Relaxed structures from a DFT study of Be on Si's site next to interstitial O in SiC (P63mc)

They can include metastable forms and reference structures, such as a clean host or a free molecule. Learned potentials proposed many of the starting structures, and made any amorphous part.

A periodic cell (BeC200OSi199, charge -2), relaxed in HSE06:
401
Lattice="15.3642 0 0 -7.6821 13.3058 0 0 0 20.1129" pbc="T T T"
Si 1.536 2.655 0.003
Si 4.609 2.655 0.003
Si 7.682 2.655 0.001
Si 10.755 2.657 -0.002
Si 13.828 2.655 0.001
Si -0.005 5.322 0.001
Si 3.073 5.321 0.002
Si 6.151 5.322 0.001
Si -1.551 7.986 0
Si 1.532 7.983 0.002
Si 4.614 7.983 0.002
Si 7.696 7.986 0
Si -3.074 10.637 0.017
Si -0.009 10.643 0.005
Si 3.073 10.642 0.003
Si 6.155 10.643 0.005
Si 9.22 10.638 0.017
Si -4.609 13.29 0.008
Si -1.539 13.294 0.005
Si 1.534 13.301 0.001
Si 4.611 13.301 0.001
Si 7.685 13.294 0.005
C 10.755 7.855 1.716
C -3.062 10.653 1.847
C 9.207 10.653 1.847
C 0.004 0.001 1.889
C 6.142 0.001 1.889
C -1.533 2.656 1.886
C 1.537 2.661 1.888
C 4.608 2.661 1.888
C 7.679 2.656 1.886
C 10.755 2.655 1.883
C -0.001 5.323 1.886
C 3.073 5.323 1.887
C 6.147 5.323 1.886
C 9.211 5.304 1.879
C 12.299 5.304 1.879
C -1.544 7.985 1.882
C 1.534 7.982 1.887
C 4.611 7.982 1.887
C 7.689 7.985 1.882
C -0.002 10.639 1.891
C 3.073 10.641 1.888
C 6.148 10.639 1.891
C -4.609 13.303 1.891
C 1.535 13.303 1.886
C 4.61 13.303 1.886
Be -4.609 9.662 2.159
Si 0.001 1.766 2.512
Si 3.073 1.763 2.513
Si 6.145 1.766 2.512
Si 9.217 1.772 2.511
Si 12.292 1.772 2.511
Si -1.542 4.434 2.51
Si 1.534 4.436 2.513
Si 4.612 4.436 2.513
Si 7.688 4.434 2.51
Si 10.755 4.438 2.506
Si -3.117 7.114 2.474
Si -0.017 7.105 2.511
Si 3.073 7.1 2.513
Si 6.162 7.105 2.511
Si 9.263 7.114 2.474
Si -1.594 9.773 2.5
Si 1.528 9.76 2.512
Si 4.618 9.76 2.512
Si 7.739 9.773 2.5
Si -6.135 12.368 2.5
Si -3.083 12.368 2.5
Si -0.009 12.413 2.51
Si 3.073 12.417 2.512
Si 6.154 12.413 2.51
O -4.609 9.148 3.602
C -0.006 1.788 4.408
C 3.073 1.783 4.409
C 6.151 1.788 4.408
C 9.219 1.777 4.406
C 12.29 1.777 4.406
C -1.54 4.441 4.406
C 1.535 4.443 4.407
C 4.611 4.443 4.407
C 7.685 4.441 4.406
C 10.755 4.436 4.405
C -3.078 7.096 4.4
C -0.006 7.106 4.406
C 3.073 7.103 4.407
C 6.151 7.106 4.406
C 9.224 7.096 4.4
C -1.552 9.772 4.412
C 1.534 9.762 4.408
C 4.611 9.762 4.408
C 7.697 9.772 4.412
C -6.161 12.447 4.411
C -3.058 12.447 4.411
C 0.001 12.424 4.407
C 3.073 12.421 4.407
C 6.145 12.424 4.407
C -4.609 9.866 4.814
Si -0.004 0.016 5.024
Si 3.073 0.003 5.021
Si 6.149 0.016 5.024
Si 9.217 0.002 5.024
Si 12.292 0.002 5.024
Si -1.54 2.671 5.023
Si 1.535 2.667 5.023
Si 4.61 2.667 5.023
Si 7.685 2.671 5.023
Si 10.755 2.668 5.023
Si -3.078 5.338 5.022
Si -0.006 5.332 5.021
Si 3.073 5.328 5.023
Si 6.152 5.332 5.021
Si 9.223 5.338 5.022
Si -4.609 8.021 5.021
Si -1.559 7.992 5.015
Si 1.531 7.988 5.022
Si 4.615 7.988 5.022
Si 7.705 7.992 5.015
Si -0.01 10.647 5.023
Si 3.073 10.646 5.024
Si 6.155 10.647 5.023
Si -3.029 10.709 5.114
Si 9.174 10.709 5.114
C -0.005 0.008 6.921
C 3.073 0.007 6.919
C 6.151 0.008 6.921
C 9.219 0.003 6.915
C 12.29 0.003 6.915
C -1.538 2.665 6.914
C 1.535 2.667 6.914
C 4.61 2.667 6.914
C 7.684 2.665 6.914
C 10.755 2.662 6.914
C -0.002 5.328 6.913
C 3.073 5.327 6.913
C 6.148 5.328 6.913
C 9.219 5.319 6.918
C 12.29 5.319 6.918
C -1.542 7.989 6.913
C 1.535 7.988 6.913
C 4.611 7.988 6.913
C 7.687 7.989 6.913
C 3.073 10.648 6.914
C 0 10.651 6.919
C 6.145 10.651 6.919
C 10.755 7.946 6.962
C -3.049 10.673 6.99
C 9.195 10.673 6.99
Si 1.535 0.891 7.542
Si 4.61 0.891 7.542
Si 7.683 0.893 7.542
Si 10.755 0.89 7.54
Si 13.826 0.893 7.542
Si -0.002 3.553 7.538
Si 3.073 3.552 7.539
Si 6.147 3.553 7.538
Si 9.218 3.552 7.54
Si 12.291 3.552 7.54
Si -1.543 6.215 7.538
Si 1.534 6.214 7.538
Si 4.611 6.214 7.538
Si 7.688 6.215 7.538
Si -3.084 8.868 7.549
Si -0.007 8.875 7.538
Si 3.073 8.873 7.538
Si 6.152 8.875 7.538
Si 9.23 8.868 7.549
Si 1.537 11.534 7.54
Si 4.609 11.534 7.54
Si 10.755 6.202 7.562
Si -4.609 11.545 7.569
Si -1.523 11.546 7.575
Si 7.668 11.547 7.575
C 1.535 0.89 9.439
C 4.611 0.89 9.439
C 7.684 0.89 9.437
C 10.755 0.888 9.435
C 13.826 0.89 9.437
C 9.218 3.547 9.436
C 12.292 3.547 9.436
C -0.001 3.551 9.434
C 3.073 3.551 9.434
C 6.146 3.551 9.434
C -1.538 6.211 9.435
C 1.536 6.212 9.433
C 4.609 6.212 9.433
C 7.683 6.211 9.435
C -3.072 8.872 9.448
C -0.001 8.874 9.436
C 3.073 8.872 9.434
C 6.146 8.874 9.436
C 9.217 8.872 9.448
C 1.538 11.534 9.436
C 4.607 11.534 9.436
C 10.755 6.197 9.456
C -4.609 11.539 9.458
C -1.525 11.541 9.461
C 7.67 11.541 9.461
Si -0.003 0.006 10.064
Si 3.073 0.005 10.063
Si 6.149 0.006 10.064
Si 9.219 0.002 10.055
Si 12.29 0.002 10.055
Si -1.537 2.663 10.055
Si 1.536 2.664 10.055
Si 4.61 2.664 10.055
Si 7.683 2.663 10.055
Si 10.755 2.662 10.054
Si -3.073 5.32 10.06
Si -0.002 5.325 10.052
Si 3.073 5.325 10.053
Si 6.147 5.325 10.052
Si 9.218 5.32 10.06
Si -1.538 7.986 10.056
Si 1.535 7.986 10.053
Si 4.61 7.986 10.053
Si 7.683 7.986 10.056
Si 10.755 7.98 10.057
Si -3.07 10.647 10.062
Si 0.005 10.646 10.063
Si 3.073 10.646 10.055
Si 6.141 10.646 10.063
Si 9.215 10.647 10.062
C -0.001 0.004 11.948
C 3.073 0.004 11.947
C 6.146 0.004 11.948
C 9.219 0 11.943
C 12.291 0 11.943
C -1.536 2.661 11.941
C 1.537 2.663 11.942
C 4.609 2.663 11.942
C 7.681 2.661 11.942
C 10.755 2.66 11.941
C -3.07 5.32 11.945
C 0.001 5.322 11.94
C 3.073 5.323 11.941
C 6.144 5.322 11.94
C 9.215 5.32 11.945
C -4.609 7.982 11.944
C -1.534 7.983 11.943
C 1.537 7.983 11.941
C 4.608 7.983 11.941
C 7.68 7.983 11.943
C -6.147 10.646 11.948
C -3.071 10.646 11.948
C 0.003 10.644 11.948
C 3.073 10.644 11.943
C 6.142 10.644 11.948
Si 0.001 1.776 12.574
Si 3.073 1.776 12.574
Si 6.145 1.776 12.574
Si 9.218 1.774 12.571
Si 12.292 1.774 12.571
Si -1.534 4.434 12.57
Si 1.537 4.436 12.571
Si 4.609 4.436 12.571
Si 7.679 4.434 12.57
Si 10.755 4.434 12.569
Si -3.072 7.096 12.57
Si 0.001 7.096 12.57
Si 3.073 7.096 12.57
Si 6.144 7.096 12.57
Si 9.218 7.096 12.57
Si -4.609 9.757 12.571
Si -1.536 9.757 12.573
Si 1.538 9.756 12.573
Si 4.608 9.756 12.573
Si 7.681 9.757 12.573
Si -6.146 12.42 12.574
Si -3.073 12.42 12.574
Si 0 12.419 12.574
Si 3.073 12.418 12.572
Si 6.145 12.419 12.574
C 0.001 1.774 14.463
C 3.073 1.775 14.464
C 6.144 1.774 14.463
C 9.217 1.772 14.462
C 12.292 1.772 14.462
C -1.532 4.431 14.458
C 1.537 4.434 14.462
C 4.608 4.434 14.462
C 7.677 4.431 14.458
C 10.755 4.432 14.458
C -3.071 7.093 14.457
C 0.002 7.094 14.46
C 3.073 7.095 14.462
C 6.143 7.094 14.46
C 9.216 7.093 14.457
C -4.609 9.756 14.458
C -1.535 9.755 14.461
C 1.538 9.755 14.463
C 4.607 9.755 14.463
C 7.681 9.755 14.461
C -6.146 12.419 14.462
C -3.073 12.419 14.462
C 0 12.417 14.463
C 3.073 12.417 14.463
C 6.145 12.417 14.463
Si 0.001 -0.001 15.086
Si 3.073 -0.001 15.087
Si 6.144 -0.001 15.086
Si -1.535 2.659 15.086
Si 1.537 2.66 15.088
Si 4.608 2.66 15.088
Si 7.68 2.659 15.086
Si 10.755 2.659 15.084
Si -3.068 5.318 15.076
Si 0.001 5.32 15.085
Si 3.073 5.321 15.086
Si 6.144 5.32 15.085
Si 9.214 5.318 15.076
Si -1.535 7.98 15.082
Si 1.537 7.981 15.087
Si 4.609 7.981 15.087
Si 7.681 7.98 15.082
Si 10.755 7.981 15.08
Si -6.145 10.643 15.083
Si -3.074 10.643 15.083
Si 0 10.642 15.085
Si 3.073 10.642 15.088
Si 6.145 10.642 15.085
Si 1.536 13.304 15.087
Si 4.61 13.304 15.087
C -3.065 5.312 16.95
C 9.21 5.312 16.95
C 0.001 -0.001 16.966
C 6.145 -0.001 16.966
C -1.535 2.656 16.968
C 1.537 2.659 16.971
C 4.609 2.659 16.971
C 7.68 2.656 16.968
C 10.755 2.656 16.966
C 0.001 5.319 16.969
C 3.073 5.32 16.971
C 6.144 5.319 16.969
C -1.533 7.978 16.96
C 1.537 7.981 16.97
C 4.609 7.981 16.97
C 7.679 7.978 16.96
C 10.755 7.975 16.954
C -3.072 10.643 16.959
C 0.002 10.641 16.965
C 3.073 10.642 16.971
C 6.144 10.641 16.965
C 9.218 10.643 16.959
C -4.609 13.304 16.967
C 1.536 13.302 16.97
C 4.61 13.302 16.97
Si 1.537 0.882 17.604
Si 4.608 0.882 17.604
Si 7.679 0.882 17.602
Si 10.755 0.883 17.601
Si 13.83 0.882 17.602
Si 0 3.545 17.602
Si 3.073 3.545 17.603
Si 6.145 3.545 17.602
Si 9.217 3.544 17.597
Si 12.293 3.544 17.597
Si -1.539 6.207 17.597
Si 1.536 6.207 17.602
Si 4.61 6.207 17.602
Si 7.684 6.207 17.597
Si 10.755 6.188 17.569
Si -3.071 8.868 17.591
Si -0.003 8.868 17.601
Si 3.073 8.868 17.603
Si 6.148 8.868 17.601
Si 9.217 8.868 17.591
Si -4.609 11.526 17.603
Si -1.537 11.528 17.598
Si 1.534 11.527 17.603
Si 4.611 11.527 17.603
Si 7.682 11.528 17.598
C 10.755 6.164 19.422
C 1.537 0.884 19.492
C 4.608 0.884 19.492
C 7.68 0.882 19.49
C 10.755 0.881 19.49
C 13.83 0.882 19.49
C 0 3.545 19.491
C 3.073 3.546 19.493
C 6.145 3.545 19.491
C 9.215 3.537 19.485
C 12.294 3.537 19.485
C -1.539 6.205 19.486
C 1.536 6.207 19.491
C 4.61 6.207 19.491
C 7.684 6.205 19.486
C -3.071 8.865 19.46
C -0.001 8.867 19.489
C 3.073 8.867 19.492
C 6.147 8.867 19.489
C 9.216 8.865 19.46
C -4.609 11.529 19.478
C -1.532 11.53 19.472
C 1.536 11.527 19.492
C 4.61 11.527 19.492
C 7.678 11.53 19.472
Si 9.226 5.316 20.106
Si 12.283 5.316 20.106
Si 10.755 7.94 20.056

A periodic cell (BeC200OSi199), relaxed in DD-r2SCAN (15.1% exact exchange):
401
Lattice="15.3472 0 0 -7.6736 13.2911 0 0 0 20.0951" pbc="T T T"
Si 0.004 -0.001 0.005
Si 3.064 -0.001 0.005
Si 6.133 0.009 0.001
Si 9.208 0.011 -0.001
Si 12.283 0.009 0.001
Si -1.523 2.664 0.001
Si 1.534 2.665 0.049
Si 4.591 2.664 0.001
Si 9.208 5.317 -0.002
Si 9.208 10.63 -0.001
C 0.062 5.483 1.757
C 3.007 5.483 1.757
C 6.131 0.011 1.885
C 9.208 0.016 1.883
C 12.284 0.011 1.885
C 1.534 2.544 1.905
C -1.503 2.656 1.887
C 4.571 2.656 1.887
C 7.663 2.666 1.882
C 10.753 2.666 1.882
C -3.01 5.322 1.877
C 6.078 5.322 1.877
C 9.208 5.316 1.883
C -4.601 7.967 1.882
C -1.546 8.01 1.875
C 1.534 8.04 1.87
C 4.615 8.01 1.875
C 7.669 7.967 1.882
C -3.072 10.633 1.882
C 6.14 10.633 1.882
C 9.208 10.617 1.883
C -0.006 10.659 1.881
C 3.074 10.659 1.881
C -4.596 13.257 1.888
C 7.665 13.257 1.888
O 1.534 5.214 2.174
Si 0.02 1.727 2.527
Si 3.048 1.727 2.527
Si 6.124 1.782 2.514
Si 9.208 1.786 2.512
Si 12.292 1.782 2.514
Si -1.461 4.419 2.517
Si 4.529 4.419 2.517
Si 7.651 4.434 2.51
Si 10.764 4.434 2.51
Si -3.057 7.096 2.511
Si 6.126 7.096 2.511
Si 9.208 7.087 2.511
Si -0.002 7.188 2.509
Si 3.07 7.188 2.509
Si -4.603 9.74 2.512
Si 7.671 9.74 2.512
Si -1.54 9.769 2.512
Si 1.534 9.792 2.509
Si 4.608 9.769 2.512
Si -6.139 12.386 2.515
Si -3.069 12.397 2.515
Si -0.004 12.425 2.512
Si 3.072 12.425 2.512
Si 6.137 12.397 2.515
Be 1.534 3.921 2.916
C 0 1.741 4.425
C 3.068 1.741 4.425
C 6.134 1.772 4.404
C 9.208 1.777 4.401
C 12.282 1.772 4.404
C -1.512 4.423 4.398
C 4.581 4.423 4.398
C 7.665 4.431 4.398
C 10.751 4.431 4.398
C -3.063 7.084 4.399
C 0.009 7.074 4.392
C 3.059 7.074 4.392
C 6.131 7.084 4.399
C 9.208 7.085 4.4
C -4.602 9.738 4.402
C -1.53 9.741 4.402
C 4.598 9.741 4.402
C 7.67 9.738 4.402
C 1.534 9.751 4.4
C -6.139 12.388 4.408
C -3.066 12.392 4.406
C 0 12.409 4.402
C 3.069 12.409 4.402
C 6.134 12.392 4.406
C 1.534 4.337 4.566
Si 9.208 0.004 5.023
Si -1.523 2.645 5.027
Si 4.591 2.645 5.027
Si 7.669 2.658 5.022
Si 10.747 2.658 5.022
Si -3.056 5.312 5.017
Si 0.03 5.285 5.037
Si 3.038 5.285 5.037
Si 6.124 5.312 5.017
Si 9.208 5.313 5.018
Si -1.527 7.965 5.023
Si 1.534 7.972 5.02
Si 4.595 7.965 5.023
Si 7.67 7.967 5.022
Si 10.745 7.967 5.022
Si -3.067 10.623 5.026
Si 0 10.635 5.024
Si 3.068 10.635 5.024
Si 6.135 10.623 5.026
Si 9.208 10.62 5.026
Si -4.603 13.269 5.035
Si -1.537 13.289 5.025
Si 4.606 13.289 5.025
Si 7.671 13.269 5.035
Si 1.534 2.606 5.106
C 9.208 -0.001 6.907
C -1.532 2.652 6.912
C 4.6 2.652 6.912
C 7.671 2.655 6.906
C 10.744 2.655 6.906
C -3.065 5.31 6.903
C -0.004 5.314 6.925
C 3.073 5.314 6.925
C 6.133 5.31 6.903
C 9.208 5.31 6.902
C -1.532 7.968 6.906
C 1.534 7.971 6.905
C 4.6 7.968 6.906
C 7.671 7.966 6.906
C 10.744 7.966 6.906
C -3.068 10.623 6.909
C 0 10.631 6.907
C 3.069 10.631 6.907
C 6.136 10.623 6.909
C 9.208 10.621 6.911
C -4.605 13.273 6.92
C -1.536 13.287 6.909
C 4.605 13.287 6.909
C 7.673 13.273 6.92
C 1.534 2.613 6.972
Si 4.601 0.878 7.54
Si 7.672 0.883 7.535
Si 10.744 0.883 7.535
Si 13.815 0.878 7.54
Si 6.135 3.539 7.535
Si 9.208 3.54 7.533
Si 12.281 3.539 7.535
Si -1.533 6.197 7.541
Si 1.534 6.197 7.542
Si 4.601 6.197 7.541
Si 7.671 6.194 7.531
Si 10.745 6.194 7.531
Si -3.067 8.853 7.535
Si 0.001 8.857 7.534
Si 3.068 8.857 7.534
Si 6.136 8.853 7.535
Si 9.208 8.85 7.535
Si -4.603 11.505 7.542
Si -1.536 11.515 7.536
Si 1.534 11.518 7.535
Si 4.604 11.515 7.536
Si 7.672 11.505 7.542
Si 1.534 0.856 7.569
Si 0.003 3.535 7.551
Si 3.066 3.535 7.551
C 4.602 0.881 9.43
C 7.672 0.883 9.426
C 10.743 0.883 9.426
C 13.814 0.881 9.43
C -0.001 3.539 9.438
C 3.07 3.539 9.438
C 6.137 3.54 9.426
C 9.208 3.54 9.424
C 12.278 3.54 9.426
C -1.537 6.2 9.431
C 1.534 6.2 9.431
C 4.605 6.2 9.431
C 7.673 6.197 9.422
C 10.743 6.197 9.422
C -3.069 8.855 9.425
C 0 8.858 9.425
C 3.069 8.858 9.425
C 6.138 8.855 9.425
C 9.208 8.853 9.426
C -4.604 11.509 9.431
C -1.536 11.516 9.426
C 1.534 11.517 9.425
C 4.604 11.516 9.426
C 7.673 11.509 9.431
C 1.534 0.868 9.45
Si 7.673 2.655 10.046
Si 10.743 2.655 10.046
Si -0.001 5.313 10.049
Si 3.069 5.313 10.049
Si 6.138 5.313 10.047
Si 9.208 5.312 10.043
Si 12.277 5.313 10.047
Si -1.535 7.971 10.047
Si 1.534 7.972 10.046
Si 4.603 7.971 10.047
Si 7.673 7.969 10.045
Si 10.743 7.969 10.045
Si -3.069 10.627 10.048
Si -0.001 10.631 10.045
Si 3.069 10.631 10.045
Si 6.138 10.627 10.048
Si 9.208 10.625 10.049
Si -1.536 13.288 10.047
Si 1.534 13.289 10.046
Si 4.604 13.288 10.047
Si 1.534 2.649 10.053
Si 4.604 2.654 10.05
Si 13.812 2.654 10.05
Si -4.603 13.281 10.057
Si 7.671 13.281 10.057
C 9.208 0 11.93
C 1.534 2.654 11.936
C 4.604 2.655 11.933
C 7.673 2.657 11.93
C 10.742 2.657 11.93
C 13.811 2.655 11.933
C -0.001 5.315 11.933
C 3.069 5.315 11.933
C 6.139 5.314 11.93
C 9.208 5.315 11.928
C 12.277 5.314 11.93
C -1.535 7.974 11.93
C 1.534 7.975 11.93
C 4.603 7.974 11.93
C 7.673 7.972 11.929
C 10.743 7.972 11.929
C -3.069 10.63 11.932
C -0.001 10.633 11.929
C 3.069 10.633 11.929
C 6.138 10.63 11.932
C 9.208 10.629 11.933
C -4.603 13.286 11.938
C -1.535 13.29 11.932
C 4.603 13.29 11.932
C 7.671 13.286 11.938
Si -0.001 1.769 12.562
Si 3.07 1.769 12.562
Si 6.139 1.771 12.56
Si 9.208 1.772 12.558
Si 12.277 1.771 12.56
Si -1.536 4.428 12.558
Si 1.534 4.428 12.558
Si 4.604 4.428 12.558
Si 7.674 4.429 12.557
Si 10.742 4.429 12.557
Si -3.07 7.087 12.557
Si 0 7.088 12.556
Si 3.069 7.088 12.556
Si 6.138 7.087 12.557
Si 9.208 7.087 12.557
Si -4.604 9.744 12.559
Si -1.534 9.747 12.557
Si 1.534 9.749 12.555
Si 4.603 9.747 12.557
Si 7.672 9.744 12.559
Si -6.139 12.402 12.563
Si -3.068 12.403 12.562
Si 0 12.405 12.558
Si 3.069 12.405 12.558
Si 6.137 12.403 12.562
C 9.208 1.774 14.449
C -1.537 4.43 14.446
C 1.534 4.43 14.447
C 4.605 4.43 14.446
C 7.674 4.431 14.447
C 10.741 4.431 14.447
C -3.07 7.089 14.446
C 0 7.091 14.445
C 3.069 7.091 14.445
C 6.138 7.089 14.446
C 9.208 7.089 14.448
C -4.604 9.746 14.449
C 7.673 9.746 14.449
C -1.535 9.75 14.446
C 1.534 9.754 14.443
C 4.603 9.75 14.446
C -0.001 12.409 14.448
C 3.069 12.409 14.448
C -0.001 1.772 14.451
C 3.069 1.772 14.451
C 6.139 1.773 14.45
C 12.277 1.773 14.45
C -6.139 12.404 14.452
C -3.069 12.406 14.451
C 6.138 12.406 14.451
Si 0 0 15.072
Si 3.069 0 15.072
Si 6.138 0.002 15.071
Si 9.208 0.003 15.07
Si 12.278 0.002 15.071
Si -1.535 2.659 15.069
Si 1.534 2.657 15.068
Si 4.603 2.659 15.07
Si 7.673 2.66 15.07
Si 10.743 2.66 15.07
Si -0.002 5.317 15.061
Si 3.07 5.317 15.061
Si 6.14 5.316 15.064
Si 9.208 5.317 15.069
Si 12.276 5.316 15.064
Si -4.605 7.975 15.068
Si -1.535 7.979 15.062
Si 1.534 7.983 15.058
Si 4.604 7.979 15.062
Si 7.673 7.975 15.068
Si -6.139 10.632 15.07
Si -3.07 10.634 15.069
Si -0.001 10.638 15.067
Si 3.069 10.638 15.067
Si 6.138 10.634 15.069
C 1.534 2.658 16.95
C -0.003 5.32 16.944
C 3.071 5.32 16.944
C 6.14 5.318 16.948
C 12.275 5.318 16.948
C -1.536 7.983 16.944
C 1.534 7.991 16.937
C 4.605 7.983 16.944
C 0 0.002 16.956
C 3.068 0.002 16.956
C 6.137 0.005 16.955
C 9.208 0.006 16.954
C 12.279 0.005 16.955
C -1.533 2.661 16.954
C 4.601 2.661 16.954
C 7.672 2.662 16.955
C 10.744 2.662 16.955
C 9.208 5.318 16.954
C -4.605 7.975 16.953
C 7.673 7.975 16.953
C -6.139 10.633 16.954
C -3.071 10.637 16.953
C -0.001 10.642 16.951
C 3.07 10.642 16.951
C 6.139 10.637 16.953
Si 1.534 6.221 17.543
Si 1.534 0.888 17.59
Si 4.6 0.889 17.585
Si 7.672 0.891 17.583
Si 10.744 0.891 17.583
Si 13.815 0.889 17.585
Si 0.005 3.543 17.578
Si 3.063 3.543 17.578
Si 6.135 3.547 17.582
Si 9.208 3.547 17.583
Si 12.281 3.547 17.582
Si -1.542 6.213 17.561
Si 4.61 6.213 17.561
Si 7.673 6.203 17.582
Si 10.743 6.203 17.582
Si -3.072 8.866 17.578
Si -0.002 8.871 17.573
Si 3.071 8.871 17.573
Si 6.141 8.866 17.578
Si 9.208 8.861 17.582
Si -4.606 11.521 17.583
Si -1.538 11.525 17.582
Si 1.534 11.527 17.581
Si 4.606 11.525 17.582
Si 7.674 11.521 17.583
C -1.545 6.222 19.447
C 1.534 6.239 19.418
C 4.613 6.222 19.447
C 1.534 0.894 19.477
C 4.597 0.892 19.475
C 7.67 0.892 19.473
C 10.745 0.892 19.473
C 13.818 0.892 19.475
C 6.131 3.548 19.473
C 9.208 3.546 19.474
C 12.285 3.548 19.473
C 0.009 3.555 19.472
C 3.059 3.555 19.472
C 7.67 6.201 19.475
C 10.746 6.201 19.475
C -3.073 8.867 19.468
C -0.004 8.877 19.464
C 3.072 8.877 19.464
C 6.142 8.867 19.468
C 9.208 8.858 19.472
C -4.607 11.519 19.472
C -1.54 11.528 19.472
C 1.534 11.53 19.471
C 4.608 11.528 19.472
C 7.676 11.519 19.472
Si 0.003 5.349 19.993
Si 3.065 5.349 19.993
Si 7.669 2.664 20.093
Si 10.747 2.664 20.093
Si -3.059 5.32 20.086
Si 6.127 5.32 20.086
Si -4.604 7.974 20.093
Si -1.537 7.992 20.084
Si 1.534 8.003 20.078
Si 4.606 7.992 20.084
Si 7.672 7.974 20.093
Si -3.073 10.638 20.093
Si -0.003 10.649 20.092
Si 3.072 10.649 20.092
Si 6.141 10.638 20.093
